DFT results

CrSe$_4$Ta, sheet; WC; near-Fermi-level density of states (DOS, window half-width ≈ 0.2 eV): 0.382 states/eV per atom; spin polarisation near the Fermi level: 12.78 %; maximum site-projected spin moment: 2.384 μ_B